Simulation summary

Sn-substituted perovskite BaZrO3 (6 Sn on Zr sites per 8 formula units), one quasi-random cell, stress-free, space group P4/mmm, pseudocubic axes a ≤ b ≤ c
functional: PBEsol on r²SCAN+rVV10 geometries
remark: not checked against measurements
a-axis Born effective charge averaged over the Zr atoms: 5.75 e
site-averaged b-axis Born effective charge of zirconium: 5.75 e
site-averaged BEC of Zr along c: 6.18 e
a-axis Born effective charge averaged over the O atoms: -2.52 e
site-averaged b-axis Born effective charge of oxygen: -2.52 e
site-averaged BEC of O along c: -2.56 e